* TaW4Mo4 [I4/mmm], (100) slab, 9.5 Å thick film: r²SCAN+SOC (remark: doubtful) density of states within about 0.2 eV of the Fermi level 0.762 states/eV per atom
* USi3 [Pm-3m], (111) slab, 11.5 Å thick film: HSEsol calculated band gap 0.00 eV; vs observed: bulk USi3 (cubic, Pm-3m): band gap = 0 eV (metallic, no gap)
* MoP2 [Cmc21]: PET-OMAD-S (machine-learned potential) volume 14.3 Å³/atom
* BaPdIn [P-62m], (10-10) slab, 13.4 Å thick film: r2SCAN meta-GGA (remark: doubtful) density of states within about 0.2 eV of the Fermi level 0.546 states/eV per atom
* Ba2FeTaO6 [Fm-3m], Ni_Fe defect, 1/4 substitution: GGA-PBEsol (remark: not the ground state) calculated gap between filled and empty levels 0.000 eV
* TiSnNbS6 [Cm]: HISS density of states within about 0.4 eV of the Fermi level 0.255 states/eV per atom
* Hf2CN4 [P-3m1], (11-20) slab, 7.0 Å thick film: optB88-vdW surface energy 1.62 J/m2
* MnFe3Co2 [Cmmm], (100) surface, 7.9 Å film: r²SCAN+rVV10 (remark: doubtful: it includes the strain energy of another functional's geometry) surface energy 2.76 J/m2
* Y4PdZn2Al [R-3m], (10-10) surface, 5.7 Å film: HSEsol (remark: doubtful: it includes the strain energy of another functional's geometry) surface energy 1.33 J/m2
* Sc2ZrIr9 [P4/mmm], neutral Ir-on-Sc antisite, 24-atom cell, from the pure elements: PET-OMAD-S (machine-learned potential) formation energy 2.25 eV
* CoPt2Cu4 [P1]: optB88-vdW calculated band gap 0.00 eV
* EuAl2Ge2 [P-3m1], (11-20) surface, 8.4 Å film: GGA-PBEsol net magnetic moment 1.40 μB/atom
* Ti6CN [P-31c], neutral Ti vacancy, 48-atom cell: r2SCAN meta-GGA mean outward shift of the defect site's first shell of neighbours -0.051 Å, largest shift of a host atom 0.126 Å
* InGaAl4P6 [P1]: r2SCAN meta-GGA hole mass (harmonic mean over directions) 0.326 m_e, shear modulus (Hill average) 49.45 GPa, Young's modulus (Hill average) 124.6 GPa, energy of mixing from InAl2P3 and GaAl2P3 in the Cc structure 5.221 meV/atom, Poisson's ratio (Hill average) 0.260, Vickers hardness (empirical estimate) 7.467 GPa
* Cd3S2Te [P3m1], (11-20) slab, 10.7 Å thick film: vdW-DF-cx ionization energy 5.42 eV
* Sr2PtPd3Ga4 [P-4m2], Pb_Ga defect (site 1 of 3), 1/16 substitution: r2SCAN meta-GGA density of states within about 0.4 eV of the Fermi level 0.473 states/eV per atom